Calculated properties

Ba4Sr2ZrO8 (I4/mmm) by SevenNet-0 (machine-learned potential) → B$_{0}$ 77 GPa
W$_{2}$RuAl$_{3}$ (P6$_{3}$/mmc) by MACE-MPA-0 (machine-learned potential) → B$_{0}$ 228 GPa